Formula, Case, Theory, Remark, ΔE‡_elec(gas) contribution to ΔG‡ (25 °C) [kJ/mol], Implicit solvation term in ΔG‡ (25 °C) [kJ/mol], Vibrational zero-point term in the activation Gibbs energy at T = 25 °C [kJ/mol], Thermal enthalpy contribution to the Gibbs free energy of activation at 25 °C [kJ/mol], Contribution of the entropy of activation to ΔG‡ at 25 °C (−TΔS‡) [kJ/mol]
H3O⁺-assisted hydrolysis of Si(CH3)2F–OSiH3 (a cluster mimicking low-k organosilica) at the Si–O bond in water, "microsolvated by 3 extra waters, 1 mol/L etchant, associative route", ωB97M-V/SMD//B3LYP-D4, "this method missed its lab check; probably too high, as the hydronium must stay beside the bond", -3.5, 36.0, 6.9, -3.8, 61.2
aqueous cleavage of the Si-O bond of Si(CH3)(OH)2-OSiH3 (a cluster model of a low-k organosilicate) by water (helped by F⁻), "microsolvated by 3 extra waters, 1 mol/L etchant, associative route", ωB97M-V/SMD//B3LYP-D4, this method missed its lab check; a lower path may exist, -20.9, 58.4, 7.3, -3.9, 60.8